DFT results

crystal & symmetry & experimental value & functional & low-frequency dielectric constant \\
\hline
trigonal MoSe$_6$W$_2$ & P3m1, no. 156 & - & r²SCAN and r²SCAN+rVV10 & 11.7 \\
tetragonal CuInSe$_4$Zn$_2$ & I$\bar{4}$2m, no. 121 & - & r2SCAN & 11.1 \\
rhombohedral Al$_2$S$_3$ & R$\bar{3}$c, no. 167 & - & r2SCAN & 14.4 \\
perovskite F$_3$MgNa & Pnma, no. 62 & - & r2SCAN & 6.8 \\
orthorhombic BaCeO$_3$ & Imma, no. 74 & - & r2SCAN & 29.8 \\
orthorhombic Ca$_3$N$_3$Nb & Cmcm, no. 63 & - & r2SCAN & 19.1 \\
TiV3O8 & P1 & - & r²SCAN+U and HSE06 & 18.6 \\
rhombohedral La$_6$MoO$_{12}$ & R$\bar{3}$, no. 148 & - & r2SCAN & 31.6 \\
rhombohedral B$_2$BaFe$_2$O$_7$ & R32, no. 155 & - & r²SCAN+U and HSE06 & 6.9 \\
trigonal Ge$_2$La$_6$RuS$_{14}$ & P3, no. 143 & - & r2SCAN & 16.3 \\
monoclinic Bi$_2$O$_9$Se$_3$ & P2$_1$/c, no. 14 & - & r2SCAN & 20.3 \\
Co(VO)2(PO4)2·4H2O & P-1 & - & r²SCAN+U and HSE06 & 5.8 \\
monoclinic F$_7$SrV & P2$_1$/m, no. 11 & - & r2SCAN & 10.7 \\
PaOBr3 & C2/m & - & r²SCAN and r²SCAN+rVV10 & 8.8 \\
orthorhombic Br$_2$Tl & Pnna, no. 52 & - & r²SCAN and r²SCAN+rVV10 & 11.0 \\
monoclinic BaBiO$_3$ & C2/m, no. 12 & static permittivity = 30.4 & r2SCAN & 34.7 \\